DFT results

Calculations on osmium diselenide (OsSe2) in #136 with r2SCAN (remark: doubtful: it includes the strain energy of another functional's geometry) yield an enthalpy of formation of -0.05 eV atom⁻¹. In the lab, OsSe2 (Pa-3) shows a formation enthalpy of -28.7 kcal/mol (298 K).
Calculations on Ba3Zn2Cd in #164 with PET-OMAD-S (machine-learned potential) yield an enthalpy of formation of -0.16 eV atom⁻¹.
Calculations on TaTiGe2Si2 in F222 with PET-MAD-S 1.6 (machine-learned potential) yield an enthalpy of formation of -0.39 eV atom⁻¹.
With PBE, we obtain for ordered NaI0.25Cl0.75 in #221 an enthalpy of formation of -1.67 eV atom⁻¹.
Calculations on ordered AlSb0.5P0.5 in #166 with PET-OMAD-S (machine-learned potential) yield an enthalpy of formation of -0.17 eV atom⁻¹.
With MS2, we obtain for Li2AuGe in #216 (remark: doubtful: it includes the strain energy of another functional's geometry) an enthalpy of formation of -0.50 eV atom⁻¹.
Calculations on cubic dimagnesium stannide with PBE yield an enthalpy of formation of -0.19 eV atom⁻¹. Measurements on it find a formation enthalpy of -18.3 kcal/mol, or -0.265 eV/atom (298 K).
With PBE, we obtain for baria (BaO) in #194 an enthalpy of formation of -2.46 eV atom⁻¹. In the lab, BaO (NaCl type, Fm-3m) shows a formation enthalpy of -553.5 kJ/mol (298 K).
With rSCAN, we obtain for HfPd2 in #139 (remark: doubtful: it includes the strain energy of another functional's geometry) an enthalpy of formation of -0.84 eV atom⁻¹.
With PBE+D3(BJ), we obtain for SrZn2Sb2 in P-3m1 (remark: doubtful: it includes the strain energy of another functional's geometry) an enthalpy of formation of -0.45 eV atom⁻¹.
With PBEsol, we obtain for ordered In0.75Al0.25Sb in #215 an enthalpy of formation of -0.08 eV atom⁻¹.
Calculations on Nb2Si2C3 in I4/mmm with SevenNet-0 (machine-learned potential) yield an enthalpy of formation of 0.25 eV atom⁻¹.